{"formula": "chlorinated monoclinic HfO2(-111), with 9.2 Cl per nm²", "case": "ligand transfer Cl* + HBr → Br* + HCl, which hands Br to a top Hf atom (originally bonded to 4 O and 3 Cl), 1.31 nm² cell", "xc": "r²SCAN+rVV10", "remark": "a far lower form of the product probably exists; includes the strain of a crowded layer", "d(Br–Hf) of the new bond in the product [Å]": 2.69}